First-principles data

| Formula | System | Method | Remark | Result |
|---|---|---|---|---|
| gas-phase proton-transfer reaction RuCl₄ + H₂O₂ → Ru(OOH)Cl₃ + HCl | - | ωB97X-D3(BJ) | a ground state's spin is unsure | bond length r(Ru–Cl) (reactant 1, reacting bond) 2.16 angstrom; MBO of the reacting Ru–Cl bond in reactant 1 1.10; q(Ru) (Hirshfeld, reactant 1) 0.51 e |
| formation of Ru(SiClF₂)Cl(CO)₃ from RuCl₂(CO)₃ and SiF₂ via gas-phase insertion | - | ωB97X-D3(BJ) | - | bond length r(Ru–Cl) (reactant 1, reacting bond) 2.31 angstrom; MBO of the reacting Ru–Cl bond in reactant 1 0.95; q(Ru) (Hirshfeld, reactant 1) 0.39 e |
| the gas-phase ligand exchange Ru(CH3)Cp(CO)2 + AlCl3 → Ru(CH3)Cl(CO)2 + AlCpCl2 | - | ωB97X-D3(BJ) | - | interatomic distance R(Ru-Cl) of the newly created bond in the first product 2.27 angstrom; BO_Mayer(Ru–Cl) of the new bond in product 1 0.85; Hirshfeld charge q(Ru) in the first product 0.41 e; new Al–C bond length in the second product 2.19 angstrom; Mayer bond order of the new Al-C bond in the second product 2.18; charge on the aluminum centre in the second product by Hirshfeld partitioning 0.46 e |
| the reactant complex of the gas-phase ligand exchange RuCl4 + SiH(CH3)3 → RuHCl3 + SiCl(CH3)3 | singlet | ωB97X-D3(BJ) | - | interatomic distance R(Ru-Cl) for the bond cleaved during the reaction 2.19 angstrom; MBO(Ru–Cl) for the bond broken during the reaction 1.04; interatomic distance R(Si-H) for the bond cleaved during the reaction 1.53 angstrom; MBO(Si–H) for the bond broken during the reaction 0.54; Ru-H bond distance (bond that forms during the reaction) 1.73 angstrom; Ru-H Mayer bond order (bond formed by the reaction) 0.34 |